MgGaO4B (No. 62) by r2SCAN -> bulk modulus 164 GPa